Computed values

Ti4NO (P2/m, monoclinic) | GGA-PBEsol | formation enthalpy: -1.68 eV/atom
ZrTaRu2 (Fm-3m, cubic) | TM | formation enthalpy: -0.47 eV/atom
SrCaPtZn (F-43m) | BLYP | formation enthalpy: -0.70 eV/atom
Ti3AsN2 (P63/mmc, hexagonal) | MACE-MPA-0 (machine-learned potential) | formation enthalpy: -1.44 eV/atom